Formula  Theory  Remark  Log10 of the forward rate constant in s⁻¹ (200 °C)  Log10 of the forward rate constant in s⁻¹ (300 °C)  Log10 of the forward rate constant in s⁻¹ (400 °C)  Log10 of the backward rate constant in s⁻¹ (300 °C, per site at unit coverages)
Al(N(CH3)2)F* decomposition to AlF* and N(CH3)2* on the Al termination of Ni2Al3(10-11)  harmonic transition-state theory on r2SCAN+rVV10//rev-vdW-DF2  the same calculation in rev-vdW-DF2 missed its lab check on barriers  3.8  5.4  6.5  4.2